When CoPtCu₁₀ (C2/m, No. 12) is calculated with DFT (r2SCAN), the lowest optical phonon at the zone centre (negative if imaginary) is 96.86 cm⁻¹. When Rh₂CuAl (Fm3̄m, No. 225) is calculated with DFT-LDA, the energy of formation is -0.52 eV/atom.